DFT results

triclinic MoO₆Zn₃ [P1] by DFT (r2SCAN) => net moment 0.00 μB per atom
trigonal AlAu₆P₃ [P3̄] by r2SCAN+rVV10 => net moment 0.00 μB per atom
D019 Co₃W by DFT (r2SCAN) => net moment 0.00 μB per atom
trigonal Al₁₁Ni₁₂Si [P3] by DFT (r2SCAN) => net moment 0.00 μB per atom
rhombohedral NbO₃Sn [R3m] by r2SCAN+rVV10 => net moment 0.00 μB per atom
cubic AuCd [P2₁3] by DFT (r2SCAN) => net moment 0.00 μB per atom
TiCu2Au [Pmmn] by DFT (r2SCAN) (remark: the magnetic order is undecided) => net moment 0.00 μB per atom
Ag2Fe2ZrO5 [C2/m] by r2SCAN+U => net moment 0.00 μB per atom
tetragonal CuHgO₂ [I4₁/a] by DFT (r2SCAN) => net moment 0.00 μB per atom
tetragonal HfMgZn₂ [I4/mmm] by DFT (r2SCAN) => net moment 0.00 μB per atom
monoclinic CrGa₂ScSe₆ [P2₁/m] by r2SCAN+rVV10 (remark: the magnetic order is undecided) => net moment 0.30 μB per atom
rhombohedral AlSe₃Ti [R3m] by r2SCAN+rVV10 (remark: the magnetic order is undecided) => net moment 0.20 μB per atom
tetragonal Mn₄Se₂Si [I4/mmm] by DFT (r2SCAN) => net moment 0.00 μB per atom
tetragonal Fe₄MnN₅ [I4/m] by DFT (r2SCAN) => net moment 0.00 μB per atom
Zn2AlO2(AsO4) [Cmcm] by r2SCAN+rVV10 => net moment 0.00 μB per atom
MnInO2(BO3) [P3c1] by r2SCAN+U (remark: the magnetic order is undecided) => net moment 0.38 μB per atom